Calculated properties

Li2MoS4 (Fd-3m) by PET-OMAD-S (machine-learned potential) => incompressibility 41 GPa
CaLaZn (No. 107) by MACE-MPA-0 (machine-learned potential) => incompressibility 30 GPa
Sc8AsP3S4 (R-3m) by PET-OMAD-S (machine-learned potential) => incompressibility 99 GPa
Sc3AlO6 (R3) by SevenNet-l3i5 (machine-learned potential) => incompressibility 178 GPa
Hf4TiN4 (I4/m) by MACE-MPA-0 (machine-learned potential) => incompressibility 229 GPa
AsGeNiZr (No. 129) by PET-OMat-S (machine-learned potential) => incompressibility 127 GPa
Nb₄Sc (No. 12) by MACE-MPA-0 (machine-learned potential) => incompressibility 123 GPa
BaHSb (No. 1) by DFT-PBEsol => incompressibility 31 GPa
C₂NbSiTi₃ (No. 63) by DFT-PBEsol => incompressibility 207 GPa
Y4ZrN5 (I4/m) by DFT-r2SCAN => incompressibility 187 GPa
ClO₄Rb (No. 137) by DFT-PBEsol => incompressibility 15 GPa; vs experiment: ClO4Rb (Pnma): bulk modulus = 17.1 GPa
wurtzite MgTe (P63mc) by DFT-PBEsol => incompressibility 36 GPa
rocksalt NTh by rVV10 => incompressibility 173 GPa; vs experiment: bulk modulus = 175 GPa (NaCl-type, synchrotron XRD)
Pt5Ag (Cmmm) by SevenNet-l3i5 (machine-learned potential) => incompressibility 214 GPa
SSeSn₆Te₄ (No. 8) by DFT-PBEsol => incompressibility 15 GPa
TiSiO4 (P21) by SevenNet-0 (machine-learned potential) => incompressibility 14 GPa
AgIn₃Ni₈ (No. 160) by PET-OMat-S (machine-learned potential) => incompressibility 136 GPa
AlBi₂Ga₅In₂P₆ (No. 6) by PET-MAD-S 1.6 (machine-learned potential) => incompressibility 61 GPa
Ag2AlGaO4 (R-3m) by DFT-r2SCAN => incompressibility 167 GPa
C₃CrTa₃W₂ (No. 156), keeping the Ta₃NbW₂C₃ lattice by DFT-r2SCAN => incompressibility 218 GPa
NbRuCu (I4mm) by MACE-MPA-0 (machine-learned potential) => incompressibility 175 GPa
B₂IrRuSc (No. 119) by MACE-MPA-0 (machine-learned potential) => incompressibility 179 GPa
Ba₂Cd₄GeO₁₄Si₃ (No. 6) by MACE-MPA-0 (machine-learned potential) => incompressibility 69 GPa
Ga2TaNbO8 (Cmmm), at 6 GPa by DFT-r2SCAN => incompressibility 250 GPa
HfInZr₆ (No. 65), ordered, space group Cmmm by PET-OMat-S (machine-learned potential) => incompressibility 84 GPa
C6H8F4Hg2N2 (P-1) by r2SCAN+D3(BJ) => incompressibility 28 GPa
Mn₃Ta₂V (No. 194) by MACE-MPA-0 (machine-learned potential) => incompressibility 221 GPa
MnFeCoNi (I-4m2) by SevenNet-l3i5 (machine-learned potential) => incompressibility 202 GPa
FePtRh (No. 107) by DFT-PBEsol (remark: not the ground state) => incompressibility 237 GPa
ClHNa₂ (No. 123) by rVV10 => incompressibility 26 GPa
BiCoZr₃ (No. 11) by PET-OMat-S (machine-learned potential) => incompressibility 85 GPa
Co₅IrMo₂ (No. 38) by SevenNet-l3i5 (machine-learned potential) => incompressibility 264 GPa